DFT results

At the PBEsol level, Ge4SSeTe2 (R3m) (at 1.5 GPa) shows an average volume per atom of 22.6 Å³/atom.